Calculated properties

Calculations on a neutral vacant sulfur site in Na3AuS2 [R-3c] (24-atom supercell, referenced to the pure elements) with DFT (PBE) (remark: doubtful: it includes the strain energy of another functional's geometry) yield an E_f of 2.62 eV.
Calculations on a neutral vacant niobium site (site 6 of 8) in Nb4CP3 [P3m1] (48-atom supercell, referenced to the pure elements) with DFT-LDA yield an E_f of 1.87 eV.
With DFT (r2SCAN), we obtain for a neutral vacant arsenic site in In3P2As [P3m1] (24-atom supercell, referenced to the pure elements) (remark: doubtful) an E_f of 2.78 eV.
With DFT (PBEsol), we obtain for a neutral Nb-on-Ni antisite in NbNiSi [F-43m] (24-atom cell, from the pure elements) an E_f of 2.52 eV.
With DFT (r2SCAN), we obtain for neutral antisite tellurium on the indium sublattice in silver indium telluride (AgInTe2) [I-42d] (32-atom supercell, referenced to the pure elements) (remark: doubtful) an E_f of 2.86 eV.
Calculations on a neutral vacant tin site in SnZnSe2 [R3m] (28-atom supercell, referenced to the pure elements) with PBE+D3(BJ) yield an E_f of 1.80 eV.
With PET-OMAD-S (machine-learned potential), we obtain for a neutral Ca vacancy in Li2Ca [Fd-3m] (24-atom cell, Li-rich) an E_f of 0.86 eV.
Calculations on a neutral vacant selenium site (site 2 of 2) in Bi3Te2Se [P3m1] (36-atom supercell, referenced to the pure elements) with PBE+D3(BJ) (remark: doubtful) yield an E_f of 2.05 eV.
Calculations on a neutral vacant aluminum site (site 3 of 3) in InAl2P3 [Pmm2] (24-atom supercell, referenced to the pure elements) with DFT (PBE) yield an E_f of 4.75 eV.
With DFT (PBEsol), we obtain for a neutral Y-on-Sc antisite in Y2Sc2InN5 [C2/m] (30-atom cell, from the pure elements) an E_f of 0.42 eV.
With DFT (PBEsol), we obtain for a neutral vacant tellurium site (next to 3 Cd and 3 Mg) in CdMg4SeTe4 [R-3m] (30-atom supercell, referenced to the pure elements) an E_f of 2.07 eV.
Calculations on a neutral vacant strontium site in SrSnP [P4/nmm] (24-atom supercell, referenced to the pure elements) with DFT (PBEsol) yield an E_f of 4.38 eV.
With PET-OMat-S (machine-learned potential), we obtain for a neutral gallium interstitial in GaBPAs [P3m1] (36-atom supercell, referenced to the pure elements) an E_f of 2.11 eV.
Calculations on a neutral O interstitial in InGa3Al2N6 [P3m1] (36-atom cell, from the pure elements) with SevenNet-0 (machine-learned potential) yield an E_f of 0.61 eV.
Calculations on a neutral vacant mercury site in B2 MnHg (32-atom supercell, Hg-rich conditions) with PET-OMat-S (machine-learned potential) yield an E_f of 0.92 eV.
Calculations on a neutral Y vacancy in M'-YTaO4 [P2/c] (24-atom cell, from the pure elements) with DFT (PBE) yield an E_f of 14.30 eV.